Simulation summary

compound; case; functional; remark; (+2/+1) charge transition level above the VBM of In₀.₅Ga₀.₅As [eV]; (+2/0) charge transition level above the VBM of In₀.₅Ga₀.₅As [eV]
Ga vacancy with added H near the interface of Al₂O₃ on As-terminated In₀.₅Ga₀.₅As(001); 5.4 Å beneath the top (001) surface of In₀.₅Ga₀.₅As, As-terminated, in contact with Al₂O₃, interface 1; TASK; "one site in one model; one charge is only metastable; includes a wider rearrangement of the stack; the same calculation in HSE06 missed its lab check"; -0.02; -0.01